DFT results

- RhSiSe3Cl (P3m1): r2SCAN+rVV10 ΔH_f -0.6 eV atom⁻¹
- Mn2VS4 (Cmmm): r2SCAN+rVV10 ΔH_f -1.1 eV atom⁻¹
- ZrIrS4 (P2/m): r2SCAN+rVV10 ΔH_f -1.0 eV atom⁻¹
- Sr2TiReO6 (P4/mcc): DFT-r2SCAN ΔH_f -2.9 eV atom⁻¹
- Na3Os5Pb2 (P-3m1): DFT-r2SCAN ΔH_f 0.8 eV atom⁻¹
- K2IF (P4/nmm): DFT-r2SCAN ΔH_f -2.3 eV atom⁻¹
- B2N2Se (P21): DFT-r2SCAN ΔH_f -1.1 eV atom⁻¹
- La2AlWN5 (Ima2): r2SCAN+rVV10 ΔH_f -1.4 eV atom⁻¹
- PdIn2SiSe6 (P-3m1): r2SCAN+rVV10 ΔH_f -0.4 eV atom⁻¹
- Ti3NbP5 (P3m1): r2SCAN+rVV10 ΔH_f -1.1 eV atom⁻¹
- CaBiO(PO4) (P-1): r2SCAN+rVV10 ΔH_f -2.6 eV atom⁻¹
- KNaTiF6 (Pna21): r2SCAN+rVV10 ΔH_f -3.5 eV atom⁻¹
- Sc2S5 (Fmmm): r2SCAN+rVV10 ΔH_f -1.4 eV atom⁻¹
- CoGeMo2Se6 (P21/c): r2SCAN+rVV10 ΔH_f -0.5 eV atom⁻¹
- Ba2SnMo2N4 (P21): DFT-r2SCAN ΔH_f -0.6 eV atom⁻¹
- CuSi3 (Cmcm): DFT-r2SCAN ΔH_f 0.0 eV atom⁻¹
- Nb9PdAs7 (P-6): DFT-r2SCAN ΔH_f -0.7 eV atom⁻¹
- Ba3B2 (P63/mcm): DFT-r2SCAN ΔH_f -0.1 eV atom⁻¹
- SrZnAl2S5 (Pna21): DFT-r2SCAN ΔH_f -1.4 eV atom⁻¹
- NiCoSnS4 (P4/nmm): r2SCAN+rVV10 ΔH_f -0.2 eV atom⁻¹
- Ag2NbO3 (P-3): DFT-r2SCAN ΔH_f -1.7 eV atom⁻¹
- Sc2InN3 (Amm2): DFT-r2SCAN ΔH_f -1.4 eV atom⁻¹
- GaTiN2 (P3m1): DFT-r2SCAN ΔH_f -1.2 eV atom⁻¹
- TiMo2In (P4/nmm): DFT-r2SCAN ΔH_f -0.1 eV atom⁻¹
- Co5Ga8 (Pm-3m): DFT-r2SCAN ΔH_f -0.1 eV atom⁻¹
- Co3Cu5 (R-3m): DFT-PBEsol ΔH_f 0.1 eV atom⁻¹
- AgNbO4 (P-1): DFT-r2SCAN ΔH_f -1.7 eV atom⁻¹
- BaCu3PSe5 (P1): DFT-r2SCAN ΔH_f -0.7 eV atom⁻¹
- La2Re3O9 (Imma): DFT-HSE06 ΔH_f -2.2 eV atom⁻¹
- Tl2MoSe4 (Pnma): DFT-r2SCAN ΔH_f -0.5 eV atom⁻¹
- Pd2HfTaSe6 (C2/m): r2SCAN+rVV10 ΔH_f -0.8 eV atom⁻¹
- Cr2NiIn (Cmm2): DFT-r2SCAN ΔH_f 0.0 eV atom⁻¹